First-principles data

1. hexagonal AsTeZr2 (space group No. 194): r²SCAN density 7.03 g/cm³, energy above competing phases -7 meV/atom, cohesive energy 5.32 eV/atom, states at Fermi level 0.42 per eV per atom
2. tetragonal BrCrS (space group No. 109): r2SCAN+rVV10, averaged at 300 K mean hole mass 2.69 mₑ
3. orthorhombic BrPS (space group No. 57): r2SCAN+D4 volume 29.0 Å³/atom
4. orthorhombic AcAgBaO3 (space group No. 44): r²SCAN density 7.94 g/cm³, cohesive energy 5.23 eV/atom